Calculated properties

RuNiSr4O8 (No. 65); r2SCAN+U; mean Bader charge on strontium atoms 1.60 e; mean Bader charge on nickel atoms 1.47 e; mean Bader charge on ruthenium atoms 2.07 e; mean Bader charge on oxygen atoms -1.24 e
Al11Mg (No. 191); r2SCAN meta-GGA; mean Bader charge on magnesium atoms 1.51 e; mean Bader charge on aluminum atoms -0.14 e